Simulation summary

Formula  Symmetry  System  Method  Remark  Result
AsAlN2  P3m1  -  PBEsol  -  crystal density 3.946 g/cc; average nearest-neighbour interatomic distance 1.915 Å; a 3.092 Å; c-axis length 6.600 Å; mean distance between the arsenic site and the 4 closest atoms 2.290 Å
ordered ZnGe0.5Si0.5N2  P2_1  under +2.25% shear between [001] and [010]  HSE06@PBE  -  calculated minimum direct band gap 4.159 eV
MoTiCaO6  P312  uniaxial strain ∥ [0001]: +1%  r2SCAN  -  calculated VBM–CBM gap 3.0 eV
AgMg3  P6_3/mmc  -  r2SCAN  doubtful: the k-mesh, or the interpolation on it, may be too coarse  DOS at EF 0.258 states/eV per atom
Pb2Cu2Th  P4/nmm  -  r2SCAN  -  calculated VBM–CBM gap 0.0 eV
ordered Ga0.5Al0.5As0.5Sb0.5  P3m1  -  PET-OMat-S (machine-learned potential)  without LO-TO splitting  top zone-centre optical mode 313 cm^-1
Al2NCl  P3m1  -  LDA  doubtful  electronic DOS in a window of about ±0.4 eV centered on the Fermi energy 0.099 states/eV per atom
In2SbBr  -  nanosheet, keeping the In2SbCl lattice  HSE06  -  calculated minimum direct band gap 1.948 eV